DFT results

| Formula | Symmetry | Functional | Lightness in the CIE L*a*b* color space | CIELAB a* | CIELAB b* (+ yellow, − blue) | Chroma in the CIE L*a*b* colour space |
|---|---|---|---|---|---|---|
| TaFe2B2 | I4/mmm | r²SCAN | 78 | 1 | 2 | 2 |
| MoMn2PtN (molybdenum manganese platinum nitride) | P4/mmm, #123 | r²SCAN | 77 | -1 | 8 | 8 |